First-principles data

K2CdP2O7 in C2/c
functional: r²SCAN
formation energy relative to the convex hull: 0.0 meV per atom
cohesive energy per atom: 4.79 eV atom⁻¹
mass density: 3.64 g cm⁻³